With revTPSS, we obtain for MgTaCo<sub>4</sub>Ga<sub>2</sub> in P4/mmm (uniaxial strain ε = +2.25% along [110]) a total magnetic moment per atom of 0.16 Bohr magnetons per atom. Calculations on LaFe<sub>2</sub>Ge in P6<sub>3</sub>/mmc with WC yield a total magnetic moment per atom of 0.76 Bohr magnetons per atom. With DFT (r2SCAN), we obtain for NbCoPtAl in F-43m a total magnetic moment per atom of 0.46 Bohr magnetons per atom. With DFT (r2SCAN), we obtain for V<sub>2</sub>SnO<sub>6</sub> in P-31m ((11-20)-layered antiferromagnetic order) a total magnetic moment per atom of 0.00 Bohr magnetons per atom. With DFT-PBEsol, we obtain for orthorhombic AlTiO3 in Pnma, No. 62 (+4.5% equibiaxial strain in (001), other strain components zero) a total magnetic moment per atom of 0.20 Bohr magnetons per atom. Calculations on AgNiI4 in C2 with hybrid DFT (HSE06) yield a total magnetic moment per atom of 0.00 Bohr magnetons per atom. With hybrid DFT (HSE06), we obtain for W<sub>2</sub>MoVTe<sub>8</sub> in P3m1 (+1.5% (0001) biaxial strain) a total magnetic moment per atom of 0.08 Bohr magnetons per atom. With MS0, we obtain for V3Se2Te4 in P3m1 (on the lattice of Mo3Se2Te4) a total magnetic moment per atom of 0.35 Bohr magnetons per atom. With DFT-PBEsol, we obtain for Rh2Co3 in I4/mmm (at 4 GPa) (remark: doubtful) a total magnetic moment per atom of 0.99 Bohr magnetons per atom. With DFT (LDA), we obtain for SrFe<sub>2</sub>Se<sub>6</sub> in P-31m a total magnetic moment per atom of 0.19 Bohr magnetons per atom. With DD-RSH-CAM, we obtain for TlNiScF6 in P312 a total magnetic moment per atom of 0.22 Bohr magnetons per atom. With DFT (r2SCAN), we obtain for AgCo4Ni3 in P3m1 (-1.5% biaxial strain in the (0001) plane) a total magnetic moment per atom of 1.13 Bohr magnetons per atom.